splitting of (CH3)2NNH2* into N(CH3)2* and NH2* on the (110) face of molybdenum with preadsorbed fluorine at 10.7 × 10¹⁴ cm⁻², periodic surface cell of 1.12 square nanometres | harmonic transition-state theory on r²SCAN+rVV10//rev-vdW-DF2 (remark: the same calculation in rev-vdW-DF2 missed its lab check on clean surfaces' barriers; the layer has a lower arrangement that the search missed; the layer rearranges into a higher form than its reference, and a lower one may exist; any barrier to entering the layer is left out; may be too fast, as any rise to the separated fragments isn't counted) | log10 of the reaction probability per collision from the gas (300 °C, if the layer doesn't block it): 0.0
the reaction CH3CH2OH* → CH2CH2OH* + H* on Rh(111) precovered with 3.0 CH2CHCH2 per nm², 1.01 nm² cell | harmonic transition-state theory on optB88-vdW//rev-vdW-DF2 (remark: the same calculation in rev-vdW-DF2 missed its lab check on clean surfaces' barriers; any barrier to entering the layer is left out) | log10 of the reaction probability per collision from the gas (300 °C, if the layer doesn't block it): -6.2
splitting of Ru(PF3)5* into Ru(PF3)4* and PF3* on the (0001) face of ruthenium with preadsorbed oxygen at 5.0 × 10¹⁴ cm⁻², periodic surface cell of 1.59 square nanometres | harmonic transition-state theory on RPBE//rev-vdW-DF2 (remark: the barrier may be too high, as the path starts above the reactants' lowest state; may be too fast, as any rise to the separated fragments isn't counted; further bonds break past the saddle) | log10 of the reaction probability per collision from the gas (300 °C, if the layer doesn't block it): -37.8
the reaction N2H4* → NH2NH* + H* on Ir(211) precovered with 1.6 acac per nm², 1.82 nm² cell, acac: acetylacetonate | harmonic transition-state theory on RPBE//rev-vdW-DF2 (remark: the layer has a lower arrangement that the search missed; the layer rearranges into a lower form than its reference; the search may have missed a lower arrangement of the layer; any barrier to entering the layer is left out) | log10 of the reaction probability per collision from the gas (300 °C, if the layer doesn't block it): 0.0